Experimentally, CuSbSe2 (Pnma) has a band gap of 1.09 eV. At the r²SCAN level, příbramite (CuSbSe2) [Pnma] shows a calculated Eg of 0.60 eV.

According to PBE0@PBE, β-Br₄Si (at 0.5 GPa) has a calculated Eg of 6.13 eV.